First-principles data

compound; symmetry; case; theory; remark; mean nearest-neighbour distance [angstrom]; slab thickness between the outermost nuclei [angstrom]; minimum interatomic distance [angstrom]
Ta₂Se₃(110) slab; P2₁/m; t_film = 8.9 Å; DFT (r2SCAN); -; 2.482; 7.989; 2.365
CrNi5Zn4; P4/mmm; (110) surface, 5.5 Å film; DFT (r2SCAN); doubtful: the cells may be in different spin or electronic states, so their differences needn't come from the stated change; 2.447; 4.072; 2.385
Sc₄ZrAg₅(110) slab; P4/mmm; t_film = 9.5 Å; DFT (r2SCAN); -; 2.845; 7.386; 2.798
FrNa₂SbS₄(100) slab; I4̄2m; t_film = 3.7 Å; hybrid DFT (HSE06); -; 2.593; 2.589; 2.345